First-principles data

Within DFT-PBEsol, the (100) surface plane of BaAu4As2 in C2/m (t_film = 12.0 Å) is found to have a surface energy of 0.65 J/m^2.

Within r2SCAN+SOC, the (11-20) surface plane of Mo2C in R-3m (t_film = 5.9 Å) is found to have a surface energy of 3.28 J/m^2.

Within PET-OMat-S (machine-learned potential), the (010) surface plane of Mg2PdAu6 in C2/m (t_film = 7.9 Å) is found to have a surface energy of 1.03 J/m^2.

Within DFT-PBEsol, the (001) surface plane of ThCrS3 in Pnma (t_film = 8.8 Å) (remark: not the ground state) is found to have a surface energy of 0.81 J/m^2.

The (101) surface of Mg4HfAg5 in P4/mmm (6.3 Å film) was studied in DFT-PBEsol, where its surface energy equals 1.30 J/m^2.

Within SevenNet-0 (machine-learned potential), the (010) surface plane of Zn3S2Te in Imm2 (t_film = 11.9 Å) is found to have a surface energy of 0.39 J/m^2.

Within r2SCAN+D3(BJ)-ATM, the (110) surface of WIr5Al4 in P4/mmm (4.1 Å film) is found to have a surface energy of 2.83 J/m^2.

The (001) surface plane of La3GeS2 in Immm (t_film = 18.8 Å) was studied in PET-OMat-S (machine-learned potential), where its surface energy equals 0.72 J/m^2.